Calculated properties

Formula	Space group	Theory	Result
intermetallic Ti3Pd2Pt	P4/mmm, tetragonal	DFT-r2SCAN	plasma frequency 4.63 eV; v_F,rms 4.13 ×10⁵ m/s; bulk resistivity × electron mean free path 9.97 ×10⁻¹⁶ Ω m²; min. plasma freq. 4.57 eV; largest principal value of ω_p 4.75 eV; ρλ product along the best axis 9.92 ×10⁻¹⁶ Ω m²
NbNiP2 (niobium nickel phosphide)	P63/mmc, hexagonal	DFT-r2SCAN	Nb-4d N(E_F) per eV per Nb atom 0.62; Ni-3d N(E_F) per eV per Ni atom 0.42; P-3p N(E_F) per eV per P atom 0.21
Gd3OSF5	Pm, monoclinic	DFT-r2SCAN	density-of-states mass of conduction electrons 49 m_e; effective DOS N_c (T = 300 K) 8.5e+21 cm⁻³; gap to the next-higher conduction band in the same spin channel 0.00 eV; hole effective mass 2.3 m_e; density of states effective mass of holes 4.0 m_e; effective density of states in the valence band at 300 K 2e+20 cm⁻³
Ag(AsF6)F	Imma	DFT-r2SCAN	m_h* along a 4.7 m_e
KTlWS4	P21/m	r²SCAN+rVV10	computed electronic band gap 2.1 eV
intermetallic Nd4MgIr	F-43m, cubic	DFT-r2SCAN	N(E_F) 0.73 per eV per atom
intermetallic Ni5Rh6Pt	Cmmm, orthorhombic	DFT-r2SCAN	density of states at the Fermi energy including spin-orbit interaction 1.11 per eV per atom; SOC-corrected cohesive energy 4.94 eV atom⁻¹
Rb2MnNp2S6 (rubidium manganese neptunium sulfide)	C2/m, monoclinic	DFT-HSE06	computed electronic band gap 2.2 eV
Li2CeF6 (lithium cerium fluoride)	P-31m, trigonal	DFT-r2SCAN	average volume per atom 12 Å^3/atom
intermetallic La2Mg3Ni2Zn	Cm, monoclinic	DFT-r2SCAN	C_abs/V of a small sphere in water (400–700 nm) 16 μm²/μm³; C_abs/V of a small sphere in water (700–1350 nm) 5.3 μm²/μm³
Ra2CdGe2O7	P-421m, tetragonal	DFT-r2SCAN	magnitude of the Ge quadrupole coupling constant 41.6 MHz; highest ν_NQR(Ge) 6.53 MHz
intermetallic Nb3V3Pt2	R32, rhombohedral	DFT-r2SCAN	N(E_F) 0.89 per eV per atom